First-principles data

Calculations on the band of the O-H stretch of OH bonded to Si (one mode per cell) at the reacting site after the step O-SiMe3* + BCl3 → O-BCl2* + SiMe3Cl (earlier: SiMe3(NMe2) binds at O-H and loses NMe2 as HNMe2) on OH-terminated α-cristobalite SiO2(101) with 4.9 single Si-OH groups per nm² (supercell cross-section 1.6 nm²) with rev-vdW-DF2 (remark: not checked against measurements; the product may have lower forms) yield an infrared intensity per cell for polarization perpendicular to the surface of 8.0 km/mol.